Simulation summary

* CrB-type NbB, oxygen substituting for boron, 1-in-14 replacement: r2SCAN a 3.263 Å, b 8.914 Å, unit-cell parameter c 3.166 Å, average bond length at the dopant site (2 nearest neighbors) 2.082 Å, volume change per atom 0.819 %
* Nb2CN (11-20) (P63/mmc, #194), film 6.2 angstroms in thickness: PBEsol electron work function 3.77 eV
* K2BeGeTe4 (I-4, #82), neutral germanium vacancy, 32-atom cell, chemical potentials of the pure elements: vdW-DF-cx (remark: doubtful: it includes the strain energy of another functional's geometry) ΔE_f 1.67 eV
* CaNb2Ir2 (I4/mmm, #139): PBEsol a 4.430 Å, unit-cell parameter c 10.30 Å, mass per unit volume 10.03 g/cc, avg. NN distance r_NN 2.726 Å, mean separation ⟨d⟩ between iridium and its 5 closest neighbors 2.565 Å
* La3Y2ScTe6 (C2/m, #12), neutral scandium-on-lanthanum antisite (site 1 of 2), 36-atom cell, chemical potentials of the pure elements: PET-OMAD-S (machine-learned potential) ΔE_f 0.90 eV
* PtCoO2 delafossite: r2SCAN+SOC density of states within about 0.4 eV of the Fermi energy 0.162 states/eV per atom
* Cr2Rh2C (10-11) (R-3m, #166), film 4.7 angstroms in thickness: PBEsol surface energy σ 2.66 J m-2
* ordered Zn0.25Cd0.75Se (Amm2, #38): HSE06 formation energy -0.74 eV/atom